When the band of the antisymmetric N-C stretch of CH3 bonded to N (mixed with the rock of CH3 bonded to N; the higher in wavenumber of 2 such; one mode per cell) at the reacting site after the step O-HfCl3* + Me2NNH2 → O-HfCl2(NHNMe2)* + HCl (earlier: HfCl4 binds at O-H and loses Cl as HCl) on α-cristobalite SiO2(101) with 4.9 single silanols per nm² (1.6 nm² cell) is calculated with rev-vdW-DF2 (remark: not checked against measurements; the product may have lower forms), the IR intensity per cell from the dynamic dipole normal to the surface is 1.0 km/mol.